First-principles data

Compound  Space group  Case  Functional  Remark  Result
tetragonal Na₂AlF₅  P4/mmm, no. 123  -  DFT-PBEsol  -  lowest zone-center optical phonon frequency (negative if imaginary) -102.6 cm-1; orientationally averaged electronic relative permittivity ε_r,∞ 1.798; long-wavelength index of refraction (isotropic average) 1.341; extraordinary minus ordinary refractive index 0.023
Fe3NiCo2  Cmmm  -  DFT-PBEsol  -  lowest zone-center optical phonon frequency (negative if imaginary) 120.1 cm-1
trigonal CsRb₃K₂As₂  P3m1, no. 156  +2% uniaxial strain parallel to [0001]  DFT-HSE06  -  theoretical band gap 0.5 eV
tetragonal InBiV₂O₈  I-4m2, no. 119  -  DFT-PBEsol  -  effective mass of electrons 2.11 m0
tetragonal GeO₂  -  +2.4% uniaxial strain parallel to [110]  PET-OMAD-S+D3(BJ) (machine-learned potential)  -  strain energy 6.760 meV per atom; uniaxial stress (tension positive) 9.402 GPa
cubic Hf₃TiC₄  Pm-3m, no. 221  -  DFT-HSE06  -  N(E) within ~0.2 eV of E_F 0.062 states/eV per atom; Voigt–Reuss–Hill shear modulus 200.4 GPa; VRH-averaged elastic modulus E 474.3 GPa; single-crystal elastic constant C11 530.2 GPa; single-crystal elastic constant C12 108.9 GPa; single-crystal elastic constant C44 193.9 GPa
rhombohedral TlHF₂  R-3m, no. 166  -  vdW-DF3-opt2  -  orientationally averaged effective hole mass (harmonic average) 3.201 m0; single-crystal elastic constant C11 27.67 GPa; single-crystal elastic constant C12 20.98 GPa; single-crystal elastic constant C13 22.54 GPa; single-crystal elastic constant C33 34.21 GPa
Mg3Rh2Ni  Cmmm  -  OFR2  doubtful: it includes the strain energy of another functional's geometry  formation energy -0.3 eV atom⁻¹